Calculated properties

* tetragonal Cu6Zn6Al [I4/mmm, #139]: phonons alone in r²SCAN, at 300 K mean free path of electrons at 300 K in r2SCAN 17.6 nm